Ti3Cu4In [P4/mmm, No. 123], Sn replacing In (Sn_In), 1 in 4 | DFT (PBEsol) | density of states within about 0.4 eV of the Fermi level 0.853 states/eV per atom | spin polarisation near the Fermi level 4.68 % | net spin moment of the cell 7.346 μB | largest spin moment on one atom 0.713 μB
Ca2MgNi4Sb3 [P-4m2, No. 115], Mn replacing Mg (Mn_Mg), 1 in 4 | r2SCAN meta-GGA | density of states within about 0.4 eV of the Fermi level 0.537 states/eV per atom | spin polarisation near the Fermi level -0.03 % | net spin moment of the cell 3.992 μB | largest spin moment on one atom 3.821 μB
cubic BaNbO3, Y replacing Ba (Y_Ba), 1 in 8 | HSE06 hybrid DFT (remark: doubtful) | density of states within about 0.4 eV of the Fermi level 0.247 states/eV per atom
C14 Laves phase ScTc2 [P63/mmc], neutral Sc vacancy, 36-atom cell | r2SCAN+SOC | density of states within about 0.4 eV of the Fermi level 0.839 states/eV per atom
Ba5Ga2Al3Sn [P-6m2], Cd substituting for Ga, 25% Cd | r2SCAN meta-GGA | density of states within about 0.4 eV of the Fermi level 0.368 states/eV per atom
Y2Au2Pb [P4_2/mnm, No. 136] | r2SCAN meta-GGA (remark: doubtful) | density of states within about 0.4 eV of the Fermi level 0.411 states/eV per atom
Nb2WMo8 [C2/m, No. 12] | SG4 | density of states within about 0.4 eV of the Fermi level 0.535 states/eV per atom
ordered Hf0.75Zr0.25N [P6_3/mmc, No. 194], Bi replacing Hf (Bi_Hf) (site 1 of 2), 16.7% Bi | DFT (PBEsol) | density of states within about 0.4 eV of the Fermi level 0.215 states/eV per atom
HfWSi [Pnma, No. 62], C replacing Si (C_Si), 1 in 8 | AM05 | density of states within about 0.4 eV of the Fermi level 0.411 states/eV per atom
Mo3ReS4Se4 [Pmm2], neutral Se vacancy (next to 1 Mo and 2 Re), 24-atom cell | GFN1-xTB (tight binding) (remark: doubtful: it relaxed to a cell whose proportions differ from the given one's by over 8%) | density of states within about 0.4 eV of the Fermi level 0.211 states/eV per atom
ordered Sn0.6Ge0.4 [Cm, No. 8] | vdW-DF3-opt1 | density of states within about 0.4 eV of the Fermi level 0.457 states/eV per atom
MgSc4Ag5 [P4/mmm, No. 123] | BEEF-vdW | density of states within about 0.4 eV of the Fermi level 0.940 states/eV per atom
Cu4Pt4Au [Imm2, No. 44] | r2SCAN meta-GGA | density of states within about 0.4 eV of the Fermi level 0.626 states/eV per atom | energy of mixing from Pt8Au and Cu8Au in the Immm structure -119.0 meV/atom
Ag4Al3 [R3m, No. 160], neutral Ag-site vacancy (V_Ag) (site 4 of 4), 28-atom cell | HSE06 hybrid DFT | density of states within about 0.4 eV of the Fermi level 0.246 states/eV per atom
Mg3Pt12Bi [P4/mmm, No. 123], Ni replacing Pt (Ni_Pt) (site 3 of 5), 1 in 24 | DFT (PBEsol) | density of states within about 0.4 eV of the Fermi level 0.688 states/eV per atom | spin polarisation near the Fermi level -2.24 % | largest spin moment on one atom 0.281 μB
nickel carbide [R-3c, No. 167], Al replacing Ni (Al_Ni), 16.7% Al | HSE06 hybrid DFT | density of states within about 0.4 eV of the Fermi level 0.254 states/eV per atom